With PBEsol, we obtain for IrV<sub>8</sub> in I4/mmm an elastic stiffness c33 of 331.9 GPa, an elastic stiffness c44 of 58.77 GPa, a Poisson's ratio (Voigt–Reuss–Hill average) of 0.369, a speed of sound (longitudinal, polycrystalline) of 6.022 km/s, a polycrystalline transverse sound velocity of 2.742 km/s and a Debye temperature from elastic constants of 391.8 K.